Calculated properties

| Crystal | Space group | System | Functional | Defect formation energy [eV] |
|---|---|---|---|---|
| Li2CoAlO4 | C2/m | neutral O vacancy, O-rich | r2SCAN+rVV10 | 4.86 |